reaction CH3OH* → CH3* + OH* on Rh(211) precovered with 1.7 hfac per nm², 1.78 nm² cell, hfac: hexafluoroacetylacetonate; optB88-vdW//rev-vdW-DF2 (remark: the same calculation in rev-vdW-DF2 missed its lab check on clean surfaces' barriers; the layer has a lower arrangement that the search missed; the search may have missed a lower arrangement of the layer); forward barrier E<sub>a</sub>,fwd, referenced to the adsorbed reactant 1.50 eV; E<sub>TS</sub> − E(separately adsorbed products) 2.01 eV
reaction Al(CH3CH(CH2)CH3)3* → Al(CH3CH(CH2)CH3)2* + CH3CH(CH2)CH3* on Al-terminated RuAl(100) precovered with 1.2 dmbd per nm², 1.61 nm² cell, dmbd: 2,3-dimethylbutadiene; optB88-vdW//rev-vdW-DF2 (remark: the same calculation in rev-vdW-DF2 missed its lab check on clean surfaces' barriers); forward barrier E<sub>a</sub>,fwd, referenced to the adsorbed reactant 1.22 eV
the reaction TiO* → Ti* + O* on N/Ti-terminated TiN(100); rev-vdW-DF2 (remark: this method missed its lab check); forward barrier E<sub>a</sub>,fwd, referenced to the adsorbed reactant 2.40 eV
Ir(CH<sub>2</sub>CHCH<sub>2</sub>)(CO)<sub>3</sub>(ads) → Ir(CH<sub>2</sub>CCH<sub>2</sub>)(CO)<sub>3</sub>(ads) + H(ads) on Ir(211) at a H precoverage of 5.5 nm⁻², surface cell area 1.82 nm²; rev-vdW-DF2 (remark: this method missed its lab check on clean surfaces' barriers; an adsorbed state may be short-lived; it may split as it lands); forward barrier E<sub>a</sub>,fwd, referenced to the adsorbed reactant 0.25 eV
MoF<sub>6</sub>(ads) → MoF<sub>5</sub>(ads) + F(ads) on Mo(321) at a F precoverage of 10.8 nm⁻², surface cell area 1.11 nm²; optB88-vdW//rev-vdW-DF2 (remark: the same calculation in rev-vdW-DF2 missed its lab check on clean surfaces' barriers; it may split as it lands); forward barrier E<sub>a</sub>,fwd, referenced to the adsorbed reactant 0.22 eV
RhCl(CO)<sub>2</sub>* → Rh(CO)<sub>2</sub>* + Cl* on Si-terminated RhSi(011) (MnP type, b < a < c) with 7.6 I nm⁻² preadsorbed, surface cell area 1.58 nm²; r²SCAN+rVV10//rev-vdW-DF2 (remark: the same calculation in rev-vdW-DF2 missed its lab check on clean surfaces' barriers; the saddle is mainly another motion than the bond's breaking); forward barrier E<sub>a</sub>,fwd, referenced to the adsorbed reactant 1.24 eV
RhCl<sub>2</sub>* → RhCl* + Cl* on Al/Rh-terminated RhAl(110) with 7.9 preadsorbed CH per nm², surface cell area 1.01 nm²; optB88-vdW//rev-vdW-DF2 (remark: the same calculation in rev-vdW-DF2 missed its lab check on clean surfaces' barriers; the surface itself rearranges; the barrier may be too high, as the path starts above the reactants' lowest state; the saddle has no imaginary mode on a rigid slab; the layer rearranges into a higher form than its reference, and a lower one may exist; the search may have missed a lower arrangement of the layer; the barrier may be too low, as DFT didn't follow the whole path); forward barrier E<sub>a</sub>,fwd, referenced to the adsorbed reactant 1.41 eV; E<sub>TS</sub> − E(separately adsorbed products) 1.14 eV
CHNC(ads) → CH(ads) + CN(ads) on Pt(111); rev-vdW-DF2 (remark: this method missed its lab check); forward barrier E<sub>a</sub>,fwd, referenced to the adsorbed reactant 0.93 eV
SiH<sub>2</sub>I<sub>2</sub>(ads) → SiH<sub>2</sub>I(ads) + I(ads) on Si-terminated tetragonal MoSi<sub>2</sub>(112), N(CH<sub>3</sub>)<sub>2</sub>-precovered at 4.0 nm⁻², surface cell area 1.24 nm²; RPBE//rev-vdW-DF2 (remark: the barrier may be too high, as the path starts above the reactants' lowest state; the surface itself rearranges; the layer rearranges into a higher form than its reference, and a lower one may exist; DFT didn't follow the whole path; the reactant is unbound in this method, so this means little); forward barrier E<sub>a</sub>,fwd, referenced to the adsorbed reactant 2.70 eV
the reaction SiBr2CH3* → CH3* + SiBr2* on Si-terminated ZrSi2(021) (axes c < a < b); rev-vdW-DF2 (remark: this method missed its lab check); forward barrier E<sub>a</sub>,fwd, referenced to the adsorbed reactant 1.45 eV
the reaction PH2* → PH* + H* on Al/Cu-terminated η2-CuAl(001) (axes b < c < a); r²SCAN+rVV10//rev-vdW-DF2 (remark: the same calculation in rev-vdW-DF2 missed its lab check); forward barrier E<sub>a</sub>,fwd, referenced to the adsorbed reactant 1.07 eV
SiH<sub>3</sub>N(C(CH<sub>3</sub>)(NCH<sub>3</sub>))(CH<sub>3</sub>)* → SiH<sub>2</sub>N(C(CH<sub>3</sub>)(NCH<sub>3</sub>))(CH<sub>3</sub>)* + H* on the Co/Si-terminated CoSi<sub>2</sub>(110) surface; r²SCAN+rVV10//rev-vdW-DF2 (remark: the same calculation in rev-vdW-DF2 missed its lab check; it probably has a faster way to split); forward barrier E<sub>a</sub>,fwd, referenced to the adsorbed reactant 0.07 eV; transition-state level on the energy profile, with the gas-phase reactant as zero -1.15 eV
SiCl<sub>4</sub>* dissociation to SiCl<sub>3</sub>* + Cl* over Si-precovered, Si-terminated Mo<sub>3</sub>Si(110) (8.9 adatoms/nm²), surface cell area 1.35 nm²; rev-vdW-DF2 (remark: this method missed its lab check on clean surfaces' barriers); forward barrier E<sub>a</sub>,fwd, referenced to the adsorbed reactant 1.10 eV; transition-state level on the energy profile, with the gas-phase reactant as zero 0.61 eV
surface reaction cyclo[CH(SiI<sub>2</sub>)CHCHCHCH]* → cyclo[CH(SiI)CHCHCHCH]* + I* over the Si-terminated (021) facet of C49-phase TiSi<sub>2</sub> (axes a < c < b); optB88-vdW//rev-vdW-DF2 (remark: the same calculation in rev-vdW-DF2 missed its lab check); forward barrier E<sub>a</sub>,fwd, referenced to the adsorbed reactant 0.01 eV
the reaction SiH3N(CH3)2* → N(CH3)2* + SiH3* on Si/Ti-terminated Ti5Si3(0001); optB88-vdW//rev-vdW-DF2 (remark: the same calculation in rev-vdW-DF2 missed its lab check; the program warned about an electronic state; it probably has a faster way to split); forward barrier E<sub>a</sub>,fwd, referenced to the adsorbed reactant 0.60 eV; transition-state level on the energy profile, with the gas-phase reactant as zero -2.37 eV
CH<sub>3</sub>CHCH<sub>2</sub>(ads) → CH<sub>3</sub>CCH<sub>2</sub>(ads) + H(ads) on Al/Cu-terminated θ-CuAl<sub>2</sub>(101); RPBE//rev-vdW-DF2 (remark: the reactant is unbound in this method, so this means little); forward barrier E<sub>a</sub>,fwd, referenced to the adsorbed reactant 1.27 eV